r²SCAN, quasi-harmonic to first order run on geikielite (MgTiO3) (space group R-3) finished: mean linear thermal expansion at 300 K by r2SCAN = 8.1 10⁻⁶/K, mean linear thermal expansion from 300 to 1000 K by r2SCAN = 9.9 10⁻⁶/K, mean Grüneisen parameter at 300 K by r2SCAN = 1.42, thermal pressure coefficient at 300 K by r2SCAN = 4.17 MPa/K; vs observed: linear thermal expansion coefficient 9.2 10⁻⁶/K (313 to 673 K, commercial dielectric ceramic grade)
r²SCAN, quasi-harmonic to first order run on Heusler Co2ZrSn (space group Fm-3m) finished: mean linear thermal expansion at 300 K by r2SCAN = 9.35 10⁻⁶/K, mean linear thermal expansion from 300 to 1000 K by r2SCAN = 9.8 10⁻⁶/K, mean Grüneisen parameter at 300 K by r2SCAN = 1.74, thermal pressure coefficient at 300 K by r2SCAN = 4.43 MPa/K
r²SCAN, quasi-harmonic to first order run on orthorhombic Co₇Ni₂ (space group Cmcm) finished: mean linear thermal expansion at 300 K by r2SCAN = 12.3 10⁻⁶/K, mean linear thermal expansion from 300 to 1000 K by r2SCAN = 13.3 10⁻⁶/K, mean Grüneisen parameter at 300 K by r2SCAN = 2.18, thermal pressure coefficient at 300 K by r2SCAN = 7.96 MPa/K
r²SCAN, quasi-harmonic to first order run on monoclinic HfZr₂C₂ (space group C2/m) finished: mean linear thermal expansion at 300 K by r2SCAN = 5.2 10⁻⁶/K, mean linear thermal expansion from 300 to 1000 K by r2SCAN = 6.13 10⁻⁶/K, mean Grüneisen parameter at 300 K by r2SCAN = 1.20, thermal pressure coefficient at 300 K by r2SCAN = 2.59 MPa/K
r²SCAN, quasi-harmonic to first order run on Sc3Ir (space group Pnma) finished: mean linear thermal expansion at 300 K by r2SCAN = 10.9 10⁻⁶/K, mean linear thermal expansion from 300 to 1000 K by r2SCAN = 12.0 10⁻⁶/K, mean Grüneisen parameter at 300 K by r2SCAN = 1.43, thermal pressure coefficient at 300 K by r2SCAN = 2.66 MPa/K
r²SCAN, quasi-harmonic to first order run on tetragonal ZrGeO₄ (space group I4₁/a) finished: mean linear thermal expansion at 300 K by r2SCAN = 4.8 10⁻⁶/K, mean linear thermal expansion from 300 to 1000 K by r2SCAN = 6.2 10⁻⁶/K, mean Grüneisen parameter at 300 K by r2SCAN = 1.12, thermal pressure coefficient at 300 K by r2SCAN = 3.17 MPa/K, thermal expansion along a at 300 K by r2SCAN = 3.5 10⁻⁶/K, thermal expansion along b at 300 K by r2SCAN = 3.5 10⁻⁶/K
r²SCAN, quasi-harmonic to first order run on triclinic CaAl₂Si₆O₁₆ (space group P1) finished: mean linear thermal expansion at 300 K by r2SCAN = 7.33 10⁻⁶/K, mean linear thermal expansion from 300 to 1000 K by r2SCAN = 9.5 10⁻⁶/K, mean Grüneisen parameter at 300 K by r2SCAN = 0.25, thermal pressure coefficient at 300 K by r2SCAN = 0.45 MPa/K
r²SCAN, quasi-harmonic to first order run on tetragonal CaBe₂N₂ (space group I4/mcm) finished: mean linear thermal expansion at 300 K by r2SCAN = 10.7 10⁻⁶/K, mean linear thermal expansion from 300 to 1000 K by r2SCAN = 12.7 10⁻⁶/K, mean Grüneisen parameter at 300 K by r2SCAN = 1.28, thermal pressure coefficient at 300 K by r2SCAN = 3.08 MPa/K